| formula | space group | case | theory | calculated widest gap near the Fermi level [eV] | calculated gap between filled and empty levels [eV] |
|---|---|---|---|---|---|
| HfSnPt2Se8 | P2/m | Ga substituting for Pt (site 2 of 2), 1 in 4 | r²SCAN+rVV10 | 0.308 | 0.000 |